Computed values

| compound | space group | case | experimental value | theory | remark | energy of formation [eV/atom] |
|---|---|---|---|---|---|---|
| LaMn2Os2B4 | P42, tetragonal | - | - | PBE | - | -0.4 |
| AuB3Sb3 | Pm, monoclinic | - | - | revPBE | doubtful: it includes the strain energy of another functional's geometry | 0.6 |
| WReS4 | - | two-dimensional (2D) nanosheet | - | PET-MAD-S 1.6 (machine-learned potential) | - | -0.7 |
| Al2NP | P3m1, trigonal | - | - | r2SCAN | - | -0.8 |
| ZrWGe2 | Immm, orthorhombic | - | - | r2SCAN | doubtful: it includes the strain energy of another functional's geometry | -0.1 |
| KYOS | Pmm2, orthorhombic | - | - | LAK | - | -2.4 |
| ordered Sn0.75Si0.25O2 | R-3, rhombohedral | - | - | PBE | - | -1.6 |
| ordered Hf0.25Zr0.25Ti0.5O2 | Pm, monoclinic | - | - | SevenNet-l3i5 (machine-learned potential) | - | -3.2 |
| Cu7In3 | C2, monoclinic | - | Cu7In3 (δ, P-1): formation enthalpy -85 kJ/mol | PET-OMat-S (machine-learned potential) | - | 0.1 |
| MnPd2As | Fm-3m | - | - | PBEsol | - | -0.2 |
| InBNAs | Pmm2, orthorhombic | - | - | revTPSS | doubtful: it includes the strain energy of another functional's geometry | 0.0 |
| RbPtVF6 | Imma, orthorhombic | - | - | PBE+U | - | -2.5 |
| SnHfSi2Se8 | Pmmm, orthorhombic | - | - | r2SCAN | doubtful: it includes the strain energy of another functional's geometry | -0.4 |
| CdSiS2 | P-6m2 | - | - | LDA | - | -0.3 |
| Pb2TeSeO6 | Pm, monoclinic | - | - | SevenNet-l3i5 (machine-learned potential) | - | -1.1 |
| ThSbSe | P4/nmm | - | - | r²SCAN+SOC | - | -1.4 |